Simulation summary

| compound | space group | case | theory | result |
|---|---|---|---|---|
| Rh5Co | P-3m1 | - | r²SCAN+rVV10 | density of states within about 0.2 eV of the Fermi level 1.190 states/eV per atom; spin polarisation near the Fermi level -12.73 %; largest spin moment on one atom 2.168 μB |
| Fe₅Si₃ (iron silicide) | P6₃/mcm | iron-site aluminum (Al_Fe) (15-fold site), 1 in 20 | HSE06 | density of states within about 0.4 eV of the Fermi level 0.223 states/eV per atom; spin polarisation near the Fermi level -21.61 %; largest spin moment on one atom 2.721 μB |